Simulation summary

A Pt-for-Ga substitution in GaAs (charge +1, spin 1, about Cs symmetry, nucleus: As with 4 Ga at 2.45 to 2.46 Å, 6.16 Å from the atom with the most spin, mean of 2 alike) was studied in PBEsol on HSE06 geometries (remark: the ground state is unsure; sensitive to the k-mesh; the isotropic part lacks core polarization; in a test radical the isotropic part was over 25% off the all-electron value), where its isotropic hyperfine coupling to arsenic-75 equals 23.0 MHz and its ⁷⁵As dipolar hyperfine coupling A_dip (A∥ = A_iso + 2A_dip) equals 4.62 MHz.